Computed values

PBEsol ΔSCF on r2SCAN+rVV10 geometries run on hydroxylated m-HfO2(-111) slab with 2.3 singly coordinated and 2.3 bridge-bonded OH groups per nm² of surface, surface Hf atom (bonded to 6 O, and to N of the adsorbate; 1.8 Å below the adsorbate-free surface's top heavy atom) beside intact adsorbed trisilylamine, coverage 0.76 per nm² (remark: its lab check passed, but had no case like this; its calibration, in a metal, may not carry over; less sure for a transition metal in a compound) finished: BE(Hf 4f7/2) relative to E_vac of the surface prior to adsorption (single-line experimental calibration) = 20.98 eV